Simulation summary

Formula & Space group & System & Functional & Mean atomic volume [Å³/atom] \\
\hline
Sr₃MgSe₂S₂ & P4mm, tetragonal & m/n superlattice, m = 4, n = 4 & PET-MAD-S 1.6 (machine-learned potential) & 27.0 \\
YGaCO & P6₃mc, hexagonal & - & PBEsol & 13.5 \\
Rb₂Pt₃Se₄ & Fmmm, orthorhombic & - & r2SCAN & 27.9 \\
SnMgSeTe & P6₃mc, hexagonal & - & HSE06 & 31.7 \\